r2SCAN0 run on Ga7AlS8 [P3m1], +2% biaxial strain in the (0001) plane finished: computed smallest valence-to-conduction band gap at the same k-point = 3.251 eV
LDA run on Na2SrCdSb2 [P-4m2] finished: computed smallest valence-to-conduction band gap at the same k-point = 0.261 eV